Formula; System; Theory; Unit-cell edge length a [Å]; Lattice parameter b [Å]; Mean nearest-neighbour distance [Å]; z_max − z_min of the atomic positions [Å]; Shortest center-to-vertex distance in the V coordination polyhedron [Å]; Maximum first-shell V–neighbour separation r_max [Å]
VOBr (vanadium(III) oxybromide); free-standing 2D crystal; GGA-PBEsol; 3.364; 3.837; 2.131; 5.240; 1.951; 2.074